Computed values

A 2D sheet of monoclinic ordered MoTe1.5S0.5 in Cm, #8 (N = 2 layers) was studied in HSE06@PBE (remark: doubtful), where its ionization energy equals 4.46 eV.
Within GGA-PBEsol, the (010) surface of In2Ga2AlP5 in Imm2 (7.9 Å film) is found to have a surface energy σ of 0.80 J m⁻².
The (110) facet of rock-salt lithium chloride in Fm-3m, #225 (t_film = 9.0 Å) was studied in GGA-PBE (remark: doubtful: it includes the strain energy of another functional's geometry), where its surface energy σ equals 0.31 J m⁻².
Within r²SCAN, monoclinic SnGe2O6 in C2/c, #15 is found to have a D_calc of 4.981 g/cm3, a nearest-neighbor distance averaged over all atoms of 1.773 Å, a unit-cell parameter a of 9.998 Å, a b lattice parameter of 9.079 Å, a unit-cell edge length c of 5.614 Å and a conventional unit-cell parameter β of 109.6 °.
Within RPBE, the (010) facet of orthorhombic In2GaAsSb2 in Imm2, #44 (t_film = 13.5 Å) is found to have an ionization energy of 4.26 eV.
A Sb_Hf center (next to 6 Se) in hexagonal HfSeTe in P-6m2, #187 (doped with 25% antimony and biaxially strained by -0.5% in the (0001) plane) was studied in WC, where its DOS within ~0.4 eV of EF equals 0.571 states/eV per atom.
Within GGA-PBE, the (110) facet of tetragonal Fe2CoNi in P4/mmm, #123 (t_film = 4.1 Å) is found to have a nearest-neighbor distance averaged over all atoms of 2.379 Å, a vertical distance between the film's topmost and bottommost nuclei of 2.181 Å and a separation of the closest pair of atoms of 2.370 Å.
A neutral Bi interstitial in beta-BiI in C2/m (24-atom cell, Bi-rich) was studied in PBE+D3(BJ) (remark: doubtful), where its defect formation enthalpy ΔHf equals 1.32 eV.